Task: estimate the DFT (r2SCAN) result for platinum manganese (MnPt) in Pnma, No. 62.
Answer: D_calc 14.01 g/cm^3, decomposition energy (negative if stable) 122 meV/atom, cohesion energy 5.09 eV per atom and density of states at the Fermi energy 0.37 per eV per atom

Task: estimate the DFT (r2SCAN) result for Mn7Ge4 in Cm.
Answer: D_calc 6.75 g/cm^3, decomposition energy (negative if stable) 75 meV/atom, cohesion energy 3.58 eV per atom and density of states at the Fermi energy 0.48 per eV per atom

Q: What does DFT (r2SCAN) give for ordered Ba0.25Ca0.75TeO4 in P2, No. 3?
A: The D_calc is 4.81 g/cm^3 and the cohesion energy is 4.55 eV per atom.

Task: estimate the DFT (r2SCAN) result for ordered ZrSn0.75Si0.25Te in P-42m, No. 111.
Answer: D_calc 7.36 g/cm^3, decomposition energy (negative if stable) 37 meV/atom, cohesion energy 4.63 eV per atom and density of states at the Fermi energy 0.19 per eV per atom

Task: estimate the r2SCAN+rVV10 result for Zn4InAsSe4 in R3m, No. 160.
Answer: D_calc 5.37 g/cm^3, decomposition energy (negative if stable) 32 meV/atom and cohesion energy 3.02 eV per atom

Task: estimate the r2SCAN+rVV10 result for In3PS3 in Pmn21.
Answer: D_calc 4.27 g/cm^3, decomposition energy (negative if stable) 59 meV/atom and cohesion energy 3.55 eV per atom
Experimentally, In3PS3 (cubic) has a density of 4.99 g/cm³.

Q: What does DFT (r2SCAN) give for MgZn3Se4 in P-43m?
A: The D_calc is 4.71 g/cm^3, the decomposition energy (negative if stable) is 14 meV/atom and the cohesion energy is 3.02 eV per atom.

Q: What does DFT (r2SCAN) give for MgTaCoZn in F-43m, No. 216?
A: The D_calc is 9.74 g/cm^3, the decomposition energy (negative if stable) is 300 meV/atom and the cohesion energy is 3.83 eV per atom.

Task: estimate the r2SCAN+rVV10 result for CaMgTe2 in R-3m, No. 166.
Answer: D_calc 4.59 g/cm^3 and cohesion energy 3.70 eV per atom

Task: estimate the r2SCAN+rVV10 result for ordered MgIn2Se0.5S3.5 in Cm, No. 8.
Answer: D_calc 4.29 g/cm^3, decomposition energy (negative if stable) 10 meV/atom and cohesion energy 3.78 eV per atom

Q: What does DFT (r2SCAN) give for Sc2SiTe in Cmcm, No. 63?
A: The D_calc is 4.61 g/cm^3, the decomposition energy (negative if stable) is 27 meV/atom, the cohesion energy is 4.84 eV per atom and the density of states at the Fermi energy is 0.46 per eV per atom.

Q: What does r2SCAN+rVV10 give for Sr2Ca3V3O13 in P1, No. 1?
A: The D_calc is 3.74 g/cm^3, the decomposition energy (negative if stable) is 12 meV/atom and the cohesion energy is 6.05 eV per atom.

Q: What does r2SCAN+rVV10 give for HfI2Cl2 in Cmmm, No. 65?
A: The D_calc is 5.09 g/cm^3 and the cohesion energy is 3.95 eV per atom.

Task: estimate the DFT (r2SCAN) result for NiMn3Mo2N6 in R3m.
Answer: D_calc 7.21 g/cm^3, decomposition energy (negative if stable) 37 meV/atom and cohesion energy 5.02 eV per atom

Q: What does r2SCAN+rVV10 give for CuIn2AsTe2 in I-4m2?
A: The D_calc is 5.90 g/cm^3, the decomposition energy (negative if stable) is 2 meV/atom and the cohesion energy is 3.25 eV per atom.

Task: estimate the r2SCAN+rVV10 result for RhSiTe in P-3m1, No. 164.
Answer: D_calc 6.97 g/cm^3, decomposition energy (negative if stable) 387 meV/atom, cohesion energy 4.57 eV per atom and density of states at the Fermi energy 0.55 per eV per atom

Q: What does DFT (r2SCAN) give for boron fluoride oxide (BOF) in Pca21, No. 29?
A: The D_calc is 2.65 g/cm^3, the decomposition energy (negative if stable) is -16 meV/atom and the cohesion energy is 6.06 eV per atom.

Task: estimate the DFT (r2SCAN) result for InCrS2 in P2/c, No. 13.
Answer: D_calc 4.71 g/cm^3, decomposition energy (negative if stable) 44 meV/atom, cohesion energy 3.73 eV per atom and density of states at the Fermi energy 0.04 per eV per atom

Task: estimate the DFT (r2SCAN) result for Sr2ScNbO6 in P21/c.
Answer: D_calc 5.19 g/cm^3, decomposition energy (negative if stable) -64 meV/atom and cohesion energy 6.53 eV per atom

Task: estimate the DFT (r2SCAN) result for Nb3W2SiB2 in Fmm2.
Answer: D_calc 10.71 g/cm^3, decomposition energy (negative if stable) -26 meV/atom, cohesion energy 7.16 eV per atom and density of states at the Fermi energy 0.33 per eV per atom

Q: What does DFT (r2SCAN) give for LiScSi in F-43m?
A: The D_calc is 2.15 g/cm^3, the decomposition energy (negative if stable) is 162 meV/atom and the cohesion energy is 3.87 eV per atom.

Q: What does r2SCAN+rVV10 give for CsNa2TaP8 in P4/nnc, No. 126?
A: The D_calc is 3.16 g/cm^3, the decomposition energy (negative if stable) is 139 meV/atom and the cohesion energy is 3.73 eV per atom.

Q: What does DFT (r2SCAN) give for Na2HfNbSi2O8(PO4) in Cc, No. 9?
A: The D_calc is 3.87 g/cm^3, the decomposition energy (negative if stable) is 36 meV/atom and the cohesion energy is 6.15 eV per atom.

Q: What does DFT (r2SCAN) give for LuGaO3 in P63cm, No. 185?
A: The D_calc is 8.23 g/cm^3, the decomposition energy (negative if stable) is 12 meV/atom and the cohesion energy is 6.13 eV per atom.
Experimentally, LuGaO3 (phase not stated) has a density of 8.8 g/cm³.